Simulation summary

reaction Rh(acac)(cod)* → Rh(acac)* + cod* on Rh(211) precovered with 7.9 O per nm², 1.78 nm² cell, acac: acetylacetonate, cod: 1,5-cyclooctadiene by harmonic transition-state theory on rev-vdW-DF2 (remark: this method missed its lab check on clean surfaces' barriers; the surface itself rearranges; DFT didn't follow the whole path; may be too fast, as any rise to the separated fragments isn't counted) -> log10 k_fwd (s⁻¹) at 200 °C -0.3, log10 k_fwd (s⁻¹) at 300 °C 2.2, log10 k_fwd (s⁻¹) at 400 °C 4.0